First-principles data

crystal; symmetry; theory; result
ordered Mg0.5Zn0.5S0.5Se0.5; P3m1, No. 156; LDA; average electron effective mass 0.16 mₑ
ordered Hf0.5Zr0.5O2; Pc, No. 7; PBEsol; calculated bandgap 3.74 eV